Computed values

[r²SCAN+rVV10] (110)-oriented silicon in which every top surface atom carries one H atom, etch step (*Si)(*SiH)2Si(OH) + HF(g) → (*SiH)2SiF(OH) + *SiH (HF breaking the Si-Si back bond), 1.25 nm² slab model: new Si-F bond length in the product = 1.61 angstrom, new Si-H bond length in the product = 1.49 angstrom
[r²SCAN+rVV10] α-cristobalite SiO2(101) at 4.9 OCH3/nm², etch step (*O)3Si(OCH3) + HF(g) + HF(g) → (*O)3SiF + CH3OH(g) + HF(g) (HF replacing OCH3, with a second HF as the proton's relay), 1.63 nm² slab model: new Si-F bond length in the product = 1.58 angstrom